First-principles data

HSE06-D3(BJ)//r²SCAN+rVV10 with a CCSD(T) cluster correction run on α-cristobalite SiO2(101) slab with 4.9 single Si–OH groups per square nanometer of surface, reaction O-Si(SiCl3)(OH)2* + H2O → O-Si(OH)3* + SiHCl3 (co-reactant's ligand exchange; following O-H* + Si2Cl6 → O-Si(SiCl3)Cl2* + HCl and then O-Si(SiCl3)Cl2* + H2O → O-Si(SiCl3)Cl(OH)* + HCl and then O-Si(SiCl3)Cl(OH)* + H2O → O-Si(SiCl3)(OH)2* + HCl; the grafted Si is bonded to one O of the surface; SiCl3 = trichlorosilyl), lateral cell size 1.63 nm² (remark: not checked against measurements) finished: E(pre-reaction complex) − E(surface) − E(gas-phase reactant) = -0.76 eV, energy of the separated products relative to the separated reactants = -1.03 eV, energy of reaction with all products still adsorbed, relative to the isolated reactants = -1.63 eV, desorption energy E_des of the gaseous product = 0.60 eV